{"compound": "monoclinic Co3PdNi4", "space_group": "Cm, No. 8", "method": "DFT (PBEsol)", "lattice constant a [Å]": 16.30, "lattice constant b [Å]": 2.504, "lattice constant c [Å]": 4.340, "density [g/cm³]": 9.754, "mean distance to the nearest neighbour [Å]": 2.443, "β of the conventional cell [°]": 95.16}
{"compound": "monoclinic TiSi2O6", "space_group": "C2, No. 5", "system": "ε_[010] = +2.4%, uniaxial", "method": "DFT (r2SCAN)", "lattice constant a [Å]": 9.302, "lattice constant b [Å]": 5.028, "lattice constant c [Å]": 5.650, "density [g/cm³]": 2.514, "mean distance to the nearest neighbour [Å]": 1.641, "shortest distance from O to its first shell of neighbours [Å]": 1.619}